Calculated properties

MACE-MPA-0 (machine-learned potential) gives Co2Ag3 [R-3m] a min. optical phonon freq. at Γ (imag. as negative) of 43.32 cm-1.

DFT (PBE) gives cubic LiGaF4 [P-43m] an electron band mass of 0.74 mₑ.

r2SCAN meta-GGA predicts that rhombohedral Y4Ti3SnO14 [R-3m] (remark: doubtful) has an electron band mass of 1.73 mₑ.

DFT (PBE) predicts that monoclinic YAl5N6 [C2/m] has a V/N of 9.6 A^3/atom.

HSE06@PBE predicts that Hf5S2Se8 [P-3m1] (P-3m1 order with 10% unlike pairs) has a theoretical smallest direct gap of 2.100 eV.

DFT (PBEsol) gives an isolated sheet of C (+2.4% uniaxial strain in its plane, at right angles to a shortest lattice vector) an energy relative to the unstrained structure of 15.51 meV atom⁻¹ and a uniaxial stress (tension positive) of 7.845 N/m.

PW91 predicts that Ti4Fe2O [C2/m] (+1.5% biaxial strain in the (001) plane) (remark: doubtful) has a density of states N(E) averaged over approximately E_F ± 0.2 eV of 0.953 states/eV per atom.

DFT (PBE) predicts that tetragonal Pb3SnSe4 [P4/mmm] (+1.6% uniaxial strain along [110]) has a unit-cell edge length a of 4.396 Å, a c-axis lattice parameter of 12.38 Å, a D_calc of 7.331 g/cm³, an average distance from each atom to its closest neighbor of 3.068 Å, a shortest Sn–X distance (X in the first shell) of 3.048 Å and a maximum distance from Sn to its first-shell neighbors of 3.134 Å.

optB88-vdW gives monoclinic ordered MoS0.25Te1.75 [Cm] an enthalpy of formation of -0.27 eV per atom.

DFT (PBEsol) predicts that GeSi5N8 [Pm] (-3% biaxial strain in the (001) plane) has a maximum distance from Si to its first-shell neighbors of 1.754 Å and a lattice strain perpendicular to the (001) planes of 2.221 %.

DFT (PBEsol) predicts that monoclinic HfW2MoO8 [P2/m] has a D_calc of 9.324 g/cm³, an average distance from each atom to its closest neighbor of 1.976 Å, a unit-cell edge length a of 4.915 Å, a lattice parameter b of 2.854 Å, a c-axis lattice parameter of 9.779 Å and a cell angle beta (conventional cell) of 90.87 °.

DFT (PBEsol) predicts that CoRuSi2Ge2 [R-3m] has a V/N of 14.5 A^3/atom.

SevenNet-0 (machine-learned potential) predicts that rhombohedral Sc2InGaSe6 [R3] (+2% biaxial strain in the (0001) plane) has a V/N of 25.0 A^3/atom.

r2SCAN+D3(BJ) gives a sheet of Bi4Sb2Te9 (+1% biaxial strain in its plane) (remark: doubtful) an ionization potential (IP) of 5.38 eV.

r2SCAN meta-GGA gives monoclinic ordered W0.25Mo0.75Si2 [C2/m] an enthalpy of formation of -0.42 eV per atom.

DFT (PBE) gives gamma-Si3N4 [Fd-3m] an ε_s of 12.8. As measured, Si3N4 (amorphous) has a static permittivity of 7 (low-frequency).